{"compound": "monoclinic Gd2Mo3O12", "system": "(010) surface plane", "method": "r²SCAN+U", "ΔE_ads(H2O) at a metal/metalloid cation site [eV]": -1.05, "ΔE_ads(NH3) at a metal/metalloid cation site [eV]": -1.12, "E_ads(H2O) − E_ads(NH3) on a metal or metalloid ion [eV]": 0.08}